{"formula": "CuGaSi2O6", "sg": "R3", "case": "at a pressure of 10 GPa", "xc": "GLLB-SC", "calculated smallest direct gap [eV]": 3.277}
{"formula": "Hf2TiS4Se2", "sg": "Cm", "xc": "HSE06+D3(BJ)", "calculated smallest direct gap [eV]": 1.012}
{"formula": "C14H14Cl2HgN2O", "sg": "P-1", "case": "at 3 GPa", "xc": "DD-r²SCANH", "calculated smallest direct gap [eV]": 4.034}
{"formula": "RbAs4N3O6", "sg": "P6/mmm", "xc": "DD-r²SCANH", "calculated smallest direct gap [eV]": 5.670, "median energy of the optical transitions [eV]": 10.13}
{"formula": "ordered Mg0.5Cd0.5Te", "sg": "Amm2", "xc": "HSE06", "calculated smallest direct gap [eV]": 2.183, "shear modulus (Hill average) [GPa]": 9.80, "Young's modulus (Hill average) [GPa]": 25.45, "Poisson's ratio (Hill average)": 0.298, "longitudinal speed of sound in a polycrystal [km/s]": 2.716, "transverse speed of sound in a polycrystal [km/s]": 1.457}
{"formula": "Mg2InVO6", "sg": "R3", "xc": "WC", "calculated smallest direct gap [eV]": 1.852}
{"formula": "Al8N2P4SbAs", "sg": "Fmm2", "xc": "MN12-SX", "calculated smallest direct gap [eV]": 1.199}
{"formula": "SrGaSiH", "sg": "P3m1", "case": "(10-10) biaxial strain, ε = +2.4%", "xc": "GW (G₀W₀@HSE06)", "calculated smallest direct gap [eV]": 1.726}